Computed values

Hf2GeSi3N8 (Pm) / GGA-PBE / avg. distance from Hf to its 4 NNs 2.011 Å